Q: What does r²SCAN ΔSCF give for a W atom (bonded to 1 N at 1.90 Å, 1 O at 1.94 Å and 5 W at 2.61 to 3.27 Å; bonded to the added N; in the electrode's outer plane that the polarization points towards) at interstitial N (in the electrode's outer plane that the polarization points towards) in a stack of orthorhombic Hf0.5Zr0.5O2 between W(001) electrodes with 6.0 more O per nm² (remark: atoms' shifts narrowly missed their lab check; one small model of the interface; the stack has a lower, rebuilt form; atoms move off their sites)?
A: The ΔEB(W 4f) relative to the same atom in the defect-free system is 0.47 eV.

Q: What does PBEsol ΔSCF on r²SCAN geometries give for a W atom (bonded to 2 O at 2.10 to 2.18 Å and 8 W at 2.66 to 3.21 Å; bonded to the added O; in the electrode's outer plane) at interstitial O (1.2 Å outside the electrode's outer plane) in a stack of W(110)/a-SiO2/W(110) stack with 1.8 extra O atoms per nm² (remark: atoms' shifts narrowly missed their lab check; one small model of the interface; the stack has a lower, rebuilt form)?
A: The ΔEB(W 4f) relative to the same atom in the defect-free system is 0.34 eV, the W 4f binding-energy shift excluding final-state screening, vs. the same atom with no defect is 0.36 eV and the W 4f ΔBE, final-state part (with defect minus without, same atom) is -0.02 eV.